r²SCAN+rVV10 run on MnGa(001)/Ti2C(100) junction finished: work of separation = 3.07 J/m², shortest distance across = 2.05 Å
r²SCAN+rVV10 run on Ge(110)/BaO(100) junction, lattice match 2 finished: work of separation = 0.804 J/m², shortest distance across = 1.87 Å, interface dipole = 2.71 eV
r²SCAN+rVV10 run on cubic ZnS(100)/t-HfO2(100) junction finished: work of separation = 1.24 J/m², shortest distance across = 1.95 Å, interface dipole = 1.09 eV
r²SCAN+rVV10 run on AgBr(110)/SnO2(100) junction finished: work of separation = 0.753 J/m², shortest distance across = 2.28 Å, interface dipole = -0.292 eV
r²SCAN+rVV10 run on P63/mmc WSe2(0001) on I4/mmm SnF4(001), fit 2 finished: work of separation = 0.242 J/m², shortest distance across = 3.08 Å, interface dipole = -1.83 eV
r²SCAN+rVV10 run on Nb5Te4(110)/Ru(10-10) junction finished: work of separation = 2.59 J/m², shortest distance across = 2.47 Å, contact potential = -0.890 eV
r²SCAN+rVV10 run on AuBr(001)/CsH(100) junction finished: work of separation = 0.190 J/m², shortest distance across = 3.22 Å, interface dipole = 0.806 eV
r²SCAN+rVV10 run on GaSb(110)/Sc2Se3(001) junction finished: work of separation = 0.300 J/m², shortest distance across = 2.58 Å, interface dipole = 0.185 eV
r²SCAN+rVV10 run on Pd(001) on LaGaO3(120) (orthorhombic perovskite structure) (remark: this method failed a lab check: a work of adhesion's change between two substrates) finished: work of separation = 1.37 J/m², work of adhesion (at most twice the metal's surface energy) = 1.37 J/m², contact angle = 110 degrees
r²SCAN+rVV10 run on BeS(110)/CaO(100) junction, lattice match 2 finished: work of separation = 1.00 J/m², shortest distance across = 1.52 Å, interface dipole = 3.55 eV
r²SCAN+rVV10 run on Fm-3m Ag(111) on P6/mmm TaB2(10-11) finished: work of separation = 2.02 J/m², shortest distance across = 2.30 Å, contact potential = -0.00829 eV
r²SCAN+rVV10 run on BaSe(100)/Ag2ZnSiS4(010) junction finished: work of separation = 0.578 J/m², shortest distance across = 2.45 Å, interface dipole = -1.34 eV
r²SCAN+rVV10 run on P-421m BaTe3(001) on P4mm BaTiO3(100) finished: work of separation = 0.331 J/m², shortest distance across = 3.03 Å
r²SCAN+rVV10 run on La2O2Se(01-11)/BaO(100) junction finished: work of separation = 0.694 J/m², shortest distance across = 2.37 Å, interface dipole = 1.25 eV
r²SCAN+rVV10 run on Ta3Al2C(100)/Co2AlSi2(11-20) junction finished: work of separation = 3.52 J/m², shortest distance across = 1.94 Å, contact potential = -0.749 eV
r²SCAN+rVV10 run on LiZn(100)/LuS(100) junction finished: work of separation = 0.995 J/m², shortest distance across = 2.48 Å, contact potential = 0.994 eV